| crystal | symmetry | functional | result |
|---|---|---|---|
| tetragonal Ta5Ge3 | I4/mcm, No. 140 | r2SCAN meta-GGA | plasma energy 2.49 eV; Fermi-surface rms average of v_F 3.11 ×10⁵ m/s; interconnect figure of merit ρλ 27.5 ×10⁻¹⁶ Ω m²; smallest principal plasma frequency 2.27 eV; maximum plasma frequency 2.87 eV; ρλ along the most favorable axis 23.7 ×10⁻¹⁶ Ω m² |
| orthorhombic In9Pd4Ca11 | Cmmm, No. 65 | r2SCAN meta-GGA | plasma energy 3.24 eV; Fermi-surface rms average of v_F 4.25 ×10⁵ m/s; interconnect figure of merit ρλ 21.8 ×10⁻¹⁶ Ω m²; smallest principal plasma frequency 2.34 eV; maximum plasma frequency 4.12 eV; ρλ along the most favorable axis 16.3 ×10⁻¹⁶ Ω m² |
| tetragonal Bi2ZrMg | P4/mmm, No. 123 | r²SCAN+rVV10 | plasma energy 5.22 eV; Fermi-surface rms average of v_F 7.40 ×10⁵ m/s; interconnect figure of merit ρλ 14.4 ×10⁻¹⁶ Ω m²; smallest principal plasma frequency 4.95 eV; maximum plasma frequency 5.72 eV; ρλ along the most favorable axis 12.8 ×10⁻¹⁶ Ω m² |
| orthorhombic Ce3Li4Ge4 | Immm, No. 71 | r2SCAN meta-GGA | plasma energy 1.42 eV; Fermi-surface rms average of v_F 1.73 ×10⁵ m/s; interconnect figure of merit ρλ 51.3 ×10⁻¹⁶ Ω m²; smallest principal plasma frequency 1.22 eV; maximum plasma frequency 1.62 eV; ρλ along the most favorable axis 37.5 ×10⁻¹⁶ Ω m² |
| orthorhombic CuPtYCa | Amm2, No. 38 | r2SCAN meta-GGA | plasma energy 4.04 eV; Fermi-surface rms average of v_F 4.45 ×10⁵ m/s; interconnect figure of merit ρλ 15.1 ×10⁻¹⁶ Ω m²; smallest principal plasma frequency 3.30 eV; maximum plasma frequency 4.62 eV; ρλ along the most favorable axis 13.2 ×10⁻¹⁶ Ω m² |
| monoclinic GaNi6La2Si | C2/m, No. 12 | r2SCAN meta-GGA | plasma energy 2.68 eV; Fermi-surface rms average of v_F 2.59 ×10⁵ m/s; interconnect figure of merit ρλ 19.3 ×10⁻¹⁶ Ω m²; smallest principal plasma frequency 2.52 eV; maximum plasma frequency 2.97 eV; ρλ along the most favorable axis 16.4 ×10⁻¹⁶ Ω m² |
| hexagonal In3PtIrTi3 | P-6, No. 174 | r2SCAN meta-GGA | plasma energy 2.34 eV; Fermi-surface rms average of v_F 2.71 ×10⁵ m/s; interconnect figure of merit ρλ 28.4 ×10⁻¹⁶ Ω m²; smallest principal plasma frequency 1.51 eV; maximum plasma frequency 3.44 eV; ρλ along the most favorable axis 14.4 ×10⁻¹⁶ Ω m² |
| heazlewoodite-type trinickel diselenide | - | r2SCAN meta-GGA | plasma energy 3.28 eV; Fermi-surface rms average of v_F 3.71 ×10⁵ m/s; interconnect figure of merit ρλ 18.3 ×10⁻¹⁶ Ω m²; smallest principal plasma frequency 3.27 eV; maximum plasma frequency 3.29 eV; ρλ along the most favorable axis 18.2 ×10⁻¹⁶ Ω m² |
| Ba5SrMg6 | Immm | r2SCAN meta-GGA | plasma energy 3.09 eV; Fermi-surface rms average of v_F 4.37 ×10⁵ m/s; interconnect figure of merit ρλ 23.8 ×10⁻¹⁶ Ω m²; smallest principal plasma frequency 3.03 eV; maximum plasma frequency 3.13 eV; ρλ along the most favorable axis 22.8 ×10⁻¹⁶ Ω m² |
| hexagonal MnLa6Sb2 | P-62m, No. 189 | r²SCAN+rVV10 | plasma energy 1.69 eV; Fermi-surface rms average of v_F 2.50 ×10⁵ m/s; interconnect figure of merit ρλ 48.1 ×10⁻¹⁶ Ω m²; smallest principal plasma frequency 1.45 eV; maximum plasma frequency 2.09 eV; ρλ along the most favorable axis 30.5 ×10⁻¹⁶ Ω m² |
| Ag3Au2Sn | Fddd | r2SCAN meta-GGA | plasma energy 6.22 eV; Fermi-surface rms average of v_F 10.1 ×10⁵ m/s; interconnect figure of merit ρλ 13.4 ×10⁻¹⁶ Ω m²; smallest principal plasma frequency 5.87 eV; maximum plasma frequency 6.44 eV; ρλ along the most favorable axis 11.9 ×10⁻¹⁶ Ω m² |
| cubic InTi3H | Pm-3m, No. 221 | r2SCAN meta-GGA | plasma energy 2.01 eV; Fermi-surface rms average of v_F 1.58 ×10⁵ m/s; interconnect figure of merit ρλ 21.6 ×10⁻¹⁶ Ω m² |